DFT results

With the study of a defect (r2SCAN+rVV10, against HSE06's band edges), we obtain for H at an interstitial site (H_i) in CuPbBr3 (Cmcm, #63) a defect's formation energy in mid-gap, under the growth that favours it of 1.46 eV.